Calculated properties

MS1 run on SrPd4Ag (F-43m), strontium-site calcium, 1 in 4 finished: average DOS within approximately ±0.4 eV of the Fermi level = 0.599 states/eV per atom
r2SCAN+D3(BJ)-ATM run on Pt9InSn2 (P4/mmm), neutral platinum vacancy defect (site 3 of 4), 24-atom cell finished: average DOS within approximately ±0.4 eV of the Fermi level = 0.483 states/eV per atom